Simulation summary

Within RPBE, Cu diffusion along the coincidence-site-lattice interface between Rh(111) and Al-terminated α-Al2O3(0001) (matched at 3:1 surface cells, rotated by 30°, Al2O3 strained by -2.2% and -2.2%) (remark: the same calculation in r2SCAN missed its lab check; an idealized interface; the cell's two interfaces act on each other across the thin layer) is found to have a Q along [-101] (formation + migration) of 2.18 eV, a Q along [1-21] (formation + migration) of 2.18 eV, a minimum activation energy over directions, referenced to bulk diffusion of -1.03 eV and a lowest grain-boundary diffusion activation energy relative to bulk, including the segregation energy of -1.31 eV.